Formula & Space group & Case & Theory & Remark & Ionisation energy I at the semilocal level [eV] & Electron affinity (semilocal DFT) [eV] \\
\hline
MgHgSi2P4 & I-4 & (110) surface, against: GaP & r2SCAN+rVV10 & from the mean of two faces 0.4 eV apart & 5.68 & 3.92 \\
Bi2Sn2S5(100) surface & Pnma & - & r2SCAN+rVV10 & - & 5.20 & 4.18 \\
Ga4SnSb2Se & I-42m & (102) surface & r2SCAN+rVV10 & - & 4.70 & 4.22 \\
Li2Tl2GeTe4(010) surface & Ibam & atoms: as cut & r2SCAN+rVV10 & - & 3.78 & 3.17 \\
Ba2SbH(10-14) surface & R-3m & against: InP & r2SCAN+rVV10 & a learned potential puts a cut that couldn't be used 0.06 J/m² lower; the crystal distorts in a learned potential & 3.53 & 1.99 \\
CsCuTe3(100) surface & C2/c & - & r2SCAN meta-GGA & - & 4.16 & 3.63 \\
Pb2IBrF2(001) surface & P4/nmm & - & r2SCAN+rVV10 & - & 6.70 & 4.38 \\
Cs3ScV2O8 & P-3m1 & (0001) surface, atoms: as cut & r2SCAN+rVV10 & - & 4.72 & 1.18 \\
Ba(BF4)F(100) surface & Pmn2_1 & atoms: as cut & r2SCAN+rVV10 & - & 8.48 & -0.28 \\
SbTeS2(011) surface & P1 & atoms: as cut & r2SCAN+rVV10 & - & 5.69 & 4.97 \\
ordered Hg0.5Cd0.5Se(110) surface & I-42d & - & r2SCAN+rVV10 & - & 5.72 & 5.56 \\
ZnTiNb2O8(010) surface & C2/c & against: Si & r2SCAN+rVV10 & - & 7.46 & 4.17 \\
AgZn2AlTe4(102) surface & I-4 & - & r2SCAN+rVV10 & - & 5.35 & 3.88 \\
MgAl2O4 spinel & Fd-3m & (100) surface, against: GaN & r2SCAN meta-GGA & - & 6.73 & 0.53 \\
barium thiocyanate (Ba(SCN)2) & C2/c & (100) face & r2SCAN meta-GGA & - & 6.85 & 2.48 \\
CuAu-ordered GaAlAs2 & P-4m2 & (100) surface & r2SCAN+rVV10 & - & 5.37 & 3.82 \\
Na3Ca2BiO6(010) surface & Fddd & - & r2SCAN meta-GGA & - & 5.18 & 2.88 \\
LiInSi2O6 & C2/c & (110) surface, atoms: as cut & r2SCAN meta-GGA & - & 6.82 & 2.25 \\
lithium gallium selenide (LiGaSe2) & Pna2_1 & (010) face, atoms: as cut, against: ZnSe & r2SCAN meta-GGA & - & 5.80 & 3.07 \\
Sn2Ta2O7 & Cmc21 & (010) surface & r2SCAN meta-GGA & - & 6.30 & 4.21 \\
CuIn3Sb2Te2(010) surface & Fmm2 & - & r2SCAN+rVV10 & - & 4.61 & 4.34 \\
brownmillerite-type dicalcium aluminate(010) surface & - & - & r2SCAN+rVV10 & - & 6.43 & 2.13 \\
Na2SiAs2 & Ibam & (010) surface, atoms: as cut & r2SCAN+rVV10 & - & 3.54 & 2.64 \\
TlBiO3(0001) surface & R-3 & - & r2SCAN meta-GGA & - & 5.67 & 4.05 \\